Calculated properties

Crystal & Symmetry & Case & Theory & Result \\
\hline
BaLuFe4O7 & P21 & - & r²SCAN+U & single-crystal elastic constant C44 47.3 GPa; single-crystal elastic constant C55 32.7 GPa; single-crystal elastic constant C66 48.8 GPa; single-crystal elastic constant C15 -6.6 GPa; single-crystal elastic constant C25 -1.4 GPa; single-crystal elastic constant C35 2.4 GPa \\
Dy5Mo2O12 & C2 & - & r²SCAN+U & single-crystal elastic constant C11 304 GPa; single-crystal elastic constant C12 101 GPa; single-crystal elastic constant C13 130 GPa; single-crystal elastic constant C22 246 GPa; single-crystal elastic constant C23 112 GPa; single-crystal elastic constant C33 289 GPa \\
NpPtPH & P3m1 & 237Np Mössbauer spectrum & r2SCAN & Np isomer shift relative to NpAl2 24 mm/s \\
MgRh6Sb4 & P-6m2 & - & r2SCAN & real part of the dielectric constant at a wavelength of 633 nm 4.3; imaginary permittivity ε″ at 633 nm 17 \\
dipotassium tritelluride & Pnma & - & r²SCAN+rVV10 shifted to the HSE06 gap & static refractive index n(0) 2.93; optical permittivity ε_opt 8.61; refractive index n (λ = 589 nm) 4.20; long-wavelength birefringence 1.556; birefringence at 589 nm 3.724; energy at which direct absorption first reaches 1 per micrometre 1.80 eV \\
Cu2HgGeSeS3 & Cm & - & r2SCAN & magnitude of the Ge quadrupole coupling constant 4.87 MHz; highest pure quadrupole resonance frequency of germanium 0.809 MHz; zz component of the Se electric-field-gradient tensor in its principal axis system 25.9 ×10²¹ V/m²; asymmetry parameter η of the Se EFG tensor 0.71 \\
Y5PdAu4 & P4/mmm & - & r2SCAN & bulk modulus B0 95 GPa \\
SrYIn4O8 & R3m & - & r2SCAN & zz component of the Sr electric-field-gradient tensor in its principal axis system -0.99 ×10²¹ V/m²; asymmetry parameter η of the Sr EFG tensor 0.00; magnitude of the Sr quadrupole coupling constant 7.28 MHz; highest pure quadrupole resonance frequency of strontium 1.21 MHz; zz component of the Y electric-field-gradient tensor in its principal axis system -9.25 ×10²¹ V/m²; asymmetry parameter η of the Y EFG tensor 0.00 \\